Computed values

According to HSE06, LuO6Sr2Ta in R-3 has a computed smallest direct band-gap energy Eg,dir of 5.48 eV, a mass per unit volume of 7.53 g/cm3 and an E_compound − E_competing phases of 8 meV/atom. According to r2SCAN, cubic I6PdRb2 has a computed band gap of 0.05 eV. According to HSE06, BiNaSi2Sr5 in Imm2 has a computed band gap of 1.01 eV. According to r2SCAN, Sc4NiSb4 in P-1 has a volume per atom of 23.4 Å^3/atom. According to r2SCAN, CuGe4Ir in I4/mcm has a ΔEf of 0.09 eV atom⁻¹. At the r2SCAN level, TmFe2O4 in R-3m shows a mass per unit volume of 6.79 g/cm3, an E_compound − E_competing phases of 45 meV/atom and a density of states at the Fermi energy of 0.15 per eV per atom. According to r2SCAN, O8Rh2SbTa in Imm2 has a computed smallest direct band-gap energy Eg,dir of 0.78 eV. At the r2SCAN level, AgCrS2 in R3m shows a ΔEf of -0.73 eV atom⁻¹. According to r2SCAN, NiAl2 in Pnma has a mass per unit volume of 4.76 g/cm3, an E_compound − E_competing phases of 69 meV/atom, a cohesive energy of 4.41 eV atom⁻¹ and a density of states at the Fermi energy of 0.24 per eV per atom. At the r2SCAN+U level, CoF3He in P4/mbm shows a maximum local magnetic moment of 3.09 Bohr magnetons, a saturation magnetic polarisation Js of 0.00 T and an energy of the lowest non-ferromagnetic order relative to the ferromagnetic state of -215 meV per magnetic atom. According to r2SCAN+D4, BrCl8P in P1 has a computed smallest direct band-gap energy Eg,dir of 2.76 eV. At the r2SCAN with spin-orbit coupling level, BiLiTe2 in R-3m shows an E_inv (r2SCAN, negative for inverted bands) of 0.39 eV. At the r2SCAN0 level, LuGaF6 in Fm-3m shows a computed band gap of 10.25 eV. According to r2SCAN, AsFeTe in P21/c has a modulus of rigidity of 99 GPa and a Young's modulus E of 232 GPa. According to r2SCAN+rVV10, CdNaRbSe2 in Cccm has a magnetic moment per atom of 0.00 μB per atom. At the a learned potential, on a structure that the potential relaxed and DFT didn't level, CIrNb2 in P63/mmc shows a volume of the MLFF-optimized structure without DFT optimization of 13.75 Å^3/atom, a MLIP formation energy (MLIP-relaxed structure, no DFT relaxation) of -0.533 eV atom⁻¹ and an energy relative to competing phases from a machine-learning potential, on a geometry optimized with the potential but not with DFT of 138 meV/atom.